DFT results

Task: estimate the LDA on r2SCAN+rVV10 geometries result for a free-standing (010) film of 2 cation layers cut from brookite (Pbca) TiO2 (indexed on a 9.2 × 5.4 × 5.1 Å cell, bare) (remark: not checked against measurements; the film left that phase as it relaxed, and what it became depends on the search; these methods wrongly put other TiO2 phases below rutile).
Answer: energy relative to the bulk rutile (P42/mnm) phase 692.7 meV per cation